Formula	Space group	Method	Remark	Result
manganese chromium oxide (MnCr2O8)	P-3	r2SCAN+U+rVV10	-	shear modulus G 28 GPa; Young's modulus E 65 GPa
hafnium tin boride (Hf3Sn2B3)	P-6m2	PBEsol	-	B0 150 GPa
Cs2Mg8SbAs5	P4/mmm	the study of doping limits (r2SCAN, against HSE06's band edges)	-	E_pin(p-type) − E_VBM 0.12 eV; n-type doping limit below the conduction band minimum -0.67 eV
strontium magnesium silicide (Sr10Mg9Si10)	P-4	r2SCAN	-	B0 44 GPa
Li2SnTeO6	Pnn2	r2SCAN+rVV10	-	conduction-band density of states effective mass 0.45 m_e; DOS effective mass md* for holes 3.81 m_e; smallest splitting between the lowest and next conduction bands near the conduction band minimum 1.58 eV; electron effective mass in the lightest direction 0.40 m_e; heaviest principal electron mass 0.58 m_e; energy of the lowest opposite-spin conduction state above the conduction band minimum 0.00 eV
CoIr4 intermetallic	I4/m	r2SCAN	the magnetic order is undecided	largest local moment 1.97 Bohr magnetons; magnetization 0.00 T; magnitude of the spin polarisation of the Fermi-level density of states 0.00 %; energetic preference for ferromagnetism over the lowest-lying alternative ordering -3 meV per magnetic atom
nickel hydride (Ni4H3)	I4/mmm	r2SCAN	the magnetic order is undecided	largest local moment 0.28 Bohr magnetons; magnetization 0.00 T; magnitude of the spin polarisation of the Fermi-level density of states 0.00 %; energetic preference for ferromagnetism over the lowest-lying alternative ordering -4 meV per magnetic atom
cesium scandium sulfide (Cs4Sc14S21)	C2/m	r2SCAN+rVV10	-	volume 24.2 Å³ per atom